First-principles data

When a shorted capacitor of polar (Pca21) Hf0.5Zr0.5O2 (001) on Ti-ended TiN(111) and under W(110) (8 cation planes thick, ordered alloy, rock-salt TiN and bcc W strained to fit the film, abrupt single-domain model, polarization counted from cubic fluorite, polarized toward the top interface) is calculated with HSE06 band edges on the r2SCAN+rVV10 line-up (remark: this method missed its lab check), the electron barrier (interface that the polarization points away from) is 1.55 eV, the electron barrier (interface that the polarization points toward) is 2.30 eV, the hole barrier (interface that the polarization points away from) is 4.24 eV and the hole barrier (interface that the polarization points toward) is 3.49 eV.

When wurtzite AlN doped with 8.33% Yb on the cation sites (stress-free, one quasi-random Al44Yb4N48 cell, single domain) is calculated with r2SCAN+rVV10 (remark: not checked against measurements), the piezoelectric constant e33 is 1.72 C/m², the piezoelectric constant e31 is -0.66 C/m², the piezoelectric constant e15 is -0.32 C/m² and the piezoelectric constant e31,f of a clamped film is -1.27 C/m².